At the PET-OMat-S (machine-learned potential) level, La4Zn3Ga [R-3m] shows a G_VRH of 20.94 GPa, a Hill-averaged Young's modulus of 54.42 GPa, an elastic modulus C11 of 81.88 GPa, an elastic modulus C12 of 30.84 GPa, an elastic modulus C13 of 22.91 GPa and an elastic modulus C33 of 89.45 GPa.
According to PET-OMat-S (machine-learned potential), Al3 C4 Nb8 Ru1 [Imm2] has a G_VRH of 89.06 GPa, a Hill-averaged Young's modulus of 228.8 GPa and a Poisson's ratio νH in the Hill approximation of 0.285.
According to SevenNet-0 (machine-learned potential), SrTeO4 [C2/c] has a G_VRH of 35.75 GPa, a Hill-averaged Young's modulus of 90.59 GPa, a Poisson's ratio νH in the Hill approximation of 0.267, an aggregate compressional wave velocity VP of 4.666 km s⁻¹, a polycrystalline transverse sound velocity of 2.631 km s⁻¹ and a θD^el of 353.6 K.
At the HSE06 level, Ga2PSb [Pmc21] shows a G_VRH of 43.91 GPa, a Hill-averaged Young's modulus of 108.1 GPa, a Poisson's ratio νH in the Hill approximation of 0.231, an empirically estimated Vickers hardness of 6.631 GPa, an aggregate compressional wave velocity VP of 5.008 km s⁻¹ and a polycrystalline transverse sound velocity of 2.964 km s⁻¹.
At the PBEsol level, La2Si2O7 [P43212] shows a G_VRH of 33.54 GPa, a Hill-averaged Young's modulus of 92.21 GPa, an elastic modulus C11 of 212.0 GPa, an elastic modulus C12 of 110.6 GPa, an elastic modulus C13 of 60.98 GPa and an elastic modulus C33 of 219.7 GPa.
At the PET-OMat-S (machine-learned potential) level, LuPd2Au2 [C2/m] shows a G_VRH of 37.34 GPa, a Hill-averaged Young's modulus of 101.9 GPa, a max. Γ phonon freq. (computed cell) of 136.7 cm^-1, an enthalpy of mixing ΔH_mix from the I4/m end members LuPd4 and LuAu4 of -28.79 meV/atom, a Poisson's ratio νH in the Hill approximation of 0.364 and an aggregate compressional wave velocity VP of 3.470 km s⁻¹.
At the PBEsol level, Cd2 Hg1 Se2 Te1 [Cm] shows a G_VRH of 14.44 GPa, a Hill-averaged Young's modulus of 39.35 GPa, a Poisson's ratio νH in the Hill approximation of 0.363, an aggregate compressional wave velocity VP of 3.210 km s⁻¹, a polycrystalline transverse sound velocity of 1.490 km s⁻¹ and a θD^el of 160.3 K.
According to PET-OMAD-S (machine-learned potential), Br4 Cs2 Pb1 [C2/m] has a G_VRH of 7.93 GPa, a Hill-averaged Young's modulus of 20.32 GPa, a Poisson's ratio νH in the Hill approximation of 0.282, an aggregate compressional wave velocity VP of 2.308 km s⁻¹, a polycrystalline transverse sound velocity of 1.272 km s⁻¹ and a θD^el of 125.1 K.